{"compound": "m-hafnium dioxide", "system": "Br(O), charge +3, on the O site with 3 Hf at 2.04 to 2.14 Å, atom: Br with 2 O at 2.00 to 2.06 Å and 8 Hf at 2.55 to 3.51 Å, part of the defect", "method": "PBEsol ΔSCF on r²SCAN geometries", "remark": "such values missed their lab check, which had only other elements", "Br 3d XPS chemical shift vs. Br on the O site (q = +1) [eV]": 2.00}